KNO3-III (under biaxial strain of -0.5% in the (10-10) plane) was studied in CHGNet 0.3.0 (machine-learned potential), where its strain energy Es equals 0.059 meV/atom and its average of the two in-plane principal stresses (tension taken as positive) equals -0.123 GPa.

Within HISS, GeSn9 [R3m] is found to have a calculated band gap of 0.0 eV.

Within PBEsol, K3RbCs2TeS2Se3 [P1] is found to have a longitudinal sound speed in the polycrystalline material of 2.727 km s⁻¹, a shear sound speed (polycrystalline) of 1.450 km s⁻¹ and a Debye temperature derived from elastic moduli of 144.2 K.

Within PBEsol, Pt2K4S2TeSe [Cm] (remark: doubtful) is found to have a mh* (harmonic average over directions) of 1.724 mₑ.